Computed values

Formula  Symmetry  Theory  Result
SnGe$_2$Sb$_6$S$_3$Te$_9$  Cm, monoclinic  rVV10  average distance between Ge and its 3 nearest neighbours 2.840 angstrom; average distance between Sn and its 3 nearest neighbours 3.021 angstrom
Pb$_2$Ge$_2$TeSe$_3$  Cm, monoclinic  GGA-PBE  average distance between Ge and its 3 nearest neighbours 2.751 angstrom; average distance between Pb and its 3 nearest neighbours 3.050 angstrom